Simulation summary

Task: estimate the r2SCAN result for Cu2Nb(10-10) surface (P63/mmc, hexagonal) (d_slab = 8.4 Å).
Answer: surface energy 2.05 J/m2

Q: What does HSE06 give for Ga2CoMg(010) surface (P21/c, monoclinic) (d_slab = 3.6 Å) (remark: doubtful: it includes the strain energy of another functional's geometry)?
A: The surface energy is 1.25 J/m2.